Computed values

When one Ru atom on free-standing monolayer h-BN with a 21.8° tilt boundary of pentagons and heptagons, with N-N bonds is calculated with r2SCAN+rVV10 (remark: this method missed its lab check; the highest hop lies on one face, not in the crossing), the transition-state energy for penetration relative to the free atom is 0.15 eV, the saddle-point energy for Ru permeation through the sheet, relative to bulk Ru is 6.82 eV and the energy difference between the penetration transition state and an adatom on the pristine sheet, positive if the transition state is higher is 1.04 eV.

We ran ωB97M-V//ωB97X-D3(BJ) on gaseous SnCl3(NMe2) (name: trichloro(dimethylamido)tin) and found that its Cl 3p character of the added electron's orbital in the geometry-optimised anion is 42 %, its Sn 5s character of the added electron's orbital in the geometry-optimised anion is 32 %, its Sn 5p character of the added electron's orbital in the geometry-optimised anion is 16 % and its √⟨r²⟩ of the excess-electron orbital at the anion's equilibrium structure is 2.3 Å.

We ran r2SCAN+rVV10 on SF6 on Ru(0001) bearing a (2×2) quarter layer of O at hcp sites (undissociated, 0.99 molecules/nm²) (remark: not checked against measurements; at best metastable, as a reacted form is lower in r2SCAN+rVV10) and found that its ΔE_ads (negative means binding) is -0.39 eV.

We ran transition-state theory on ωB97M-V//r2SCAN+rVV10 on the reaction Hf(NEtMe)4 → HfC12H32N4(H)* (in which the surface's O-H bond parts, with what it took from the surface in brackets; Hf(NEtMe)4 = tetrakis(ethylmethylamido)hafnium) at a full inhibitor layer of butanethiol (bound by BuSH + OH* → C4H9S* + H2O; 3.3 per nm²), less one molecule per cell, on OH-terminated amorphous HfO2 (6.7 OH nm⁻²) (surface cell area 1.19 nm², p = 10 Pa) (remark: not checked against measurements; from a constrained structure, not a true saddle; one patch of a glass that a learned potential made; the product can fall back, so it assumes a further step that takes 1 s; with estimated vibrations) and found that its log10 of the net turnover frequency in s⁻¹ at 150 °C, neglecting competing reactions is 3.3, its log10 of the net turnover frequency in s⁻¹ at 250 °C, neglecting competing reactions is -1.2 and its log10 of the net turnover frequency in s⁻¹ at 350 °C, neglecting competing reactions is -4.3.

We ran r2SCAN+rVV10 on cation-deficient wurtzite ZnO with 2.08% of cation sites vacant to compensate La on 4.17% of cation sites (fully relaxed, single Zn45La2O48 SQS, single domain) and found that its piezoelectric tensor component e33 at fixed internal coordinates is -0.67 C m⁻², its internal-strain term of e33 is 2.12 C m⁻² and its elastic constant C33 without internal-strain relaxation is 301 GPa.

We ran optB88-vdW//rev-vdW-DF2 on the decomposition of adsorbed HfCl4 to adsorbed HfCl3 and adsorbed Cl on silicon-terminated HfSi(210) (indexed with b < c < a) (remark: this method puts whole depositions too far uphill) and found that its ΔE_rxn (species adsorbed separately) is 0.05 eV.

When H_i near the a-ZrO2/a-Al2O3 interface (amorphous Al2O3 layer, 2.2 Å away from interface 1, bonded to 1 oxygen when the charge is +1 and to 1 aluminum when it is -1) is calculated with hybrid DFT (HSE06) (remark: one site in one model; the H stays a proton, with its electrons on the stack's own atoms; this method missed its lab check), the U_eff (q = 0) is -1.38 eV.

We ran transition-state theory on r2SCAN-D4//PBE0-D3(BJ) on the gas-phase reaction Hf(OiPr)4 → HfH(OiPr)3 + Me2CO (remark: not checked against measurements; the saddle lies below the separated products) and found that its log10 of the HPL rate constant k∞ in s⁻¹ at 200 °C is -7.2, its log10 of the HPL rate constant k∞ in s⁻¹ at 300 °C is -3.7 and its log10 of the HPL rate constant k∞ in s⁻¹ at 400 °C is -1.2.